Calculated properties

formula	symmetry	case	lab value	method	remark	result
CuAuInAlTe4	I-4, tetragonal	biaxial ε∥ = +0.8%, (110) plane	-	DFT-PBEsol	-	E_strained − E_unstrained 1.037 meV/atom; half-trace of the in-plane stress tensor (compression negative) 0.711 GPa
Li2PdIn	F-43m, cubic	-	-	vdW-DF-cx	-	elastic modulus C44 42.93 GPa; ν_VRH 0.347
CuIr7	Fm-3m, cubic	(001)-plane biaxial strain: -3%, cell clamped out of plane	-	DFT (LDA)	doubtful: the average over energy may be far from the value at the Fermi level itself, and can even change the other way	electronic DOS in a window of about ±0.2 eV centered on the Fermi energy 1.213 states/eV per atom
La2Ni4P3	I-4m2, tetragonal	-	-	hybrid DFT (HSE06)	without LO-TO splitting	top zone-centre optical mode 383 cm-1
La3CuTiSe7	P6_3, hexagonal	-	-	DFT (r2SCAN)	-	crystallographic density Dx 5.744 g/cm³; average nearest-neighbour interatomic distance 2.529 Å; a 10.78 Å; c lattice constant 6.209 Å; avg. NN distance at the Ti site (4 neighbors) 2.380 Å
SrZnGe2O6	R-3	-	-	mBJ	-	conduction-band effective mass 0.51 mₑ
PbN3Cl	P2_1/m, monoclinic	-	-	DFT-PBEsol	-	static dielectric constant ε0 34
cinnabar (mercury sulfide)	P3_221, trigonal	-	band gap = 2.0 eV (hexagonal, 300 K)	HSEsol	-	calculated smallest direct gap 2.231 eV